Simulation summary

monoclinic HfO₂ (P2₁/c), Sr replacing Hf neighboring C replacing O, q = -2, 3-fold coordinated O site, host O–Hf bond lengths 2.04–2.14 Å by r²SCAN (remark: such values missed their lab check) => ΔE_B(O 1s) w.r.t. perfect bulk (initial-state approx., 1 atom, 2.5 Å from defect center) -0.74 eV, ΔE_B(O 1s) w.r.t. perfect bulk (initial-state approx., 1 atom, 2.7 Å from defect center) -1.08 eV, initial-state O 1s core-level binding-energy shift relative to the perfect crystal (single atom 2.8 Å from the defect center, lower value of the 2 inequivalent sites at that distance) -0.05 eV, initial-state ΔE_B(O 1s) w.r.t. perfect crystal (one atom at r = 2.8 Å from defect center, higher-valued of 2 site types at this r) 0.98 eV, initial-state O 1s core-level binding-energy shift relative to the perfect crystal (single atom 3.0 Å from the defect center, lower value of the 2 inequivalent sites at that distance) -0.73 eV, initial-state ΔE_B(O 1s) w.r.t. perfect crystal (one atom at r = 3.0 Å from defect center, higher-valued of 2 site types at this r) -0.03 eV